With TASK on r2SCAN geometries, we obtain for GaN (P63mc) with Cl on 1.39% of the N sites (6.1×10²⁰ cm⁻³) (periodic array of neutral dopants, at the undoped r2SCAN lattice, no spin-orbit coupling) (remark: not checked against measurements) a dopant scattering potential for electrons (rms matrix element times cell volume, between states 0.40 Å⁻¹ apart and 0.65 eV from the band edge) of 160 eV Å³.
Calculations on Te-doped 2H-MoSe2 (P63/mmc) with 2.08% of Se sites substituted (6.7×10²⁰ cm⁻³) (bulk layered crystal, periodic array of neutral dopants, at the undoped r2SCAN+rVV10 lattice, no spin-orbit coupling) with HSE06 on r2SCAN+rVV10 geometries (remark: not checked against measurements) yield a dopant scattering potential for electrons (rms matrix element times cell volume, between states 0.63 Å⁻¹ apart and 0.01 eV from the band edge) of 6 eV Å³.